Computed values

r2SCAN on r2SCAN+rVV10 geometries gives a surface Ti atom (bonded to 5 N and H; 0.1 Å below the adsorbate-free surface's top heavy atom) beside intact adsorbed SiHCl3 on bare (100) face of TiN (adsorbate coverage of 0.86 per nm²) (remark: at best metastable, as a reacted form is lower) a ground-state Bader charge of Ti of 1.79 e and a Bader charge of Ti with the core hole (hole charge included) of 1.42 e.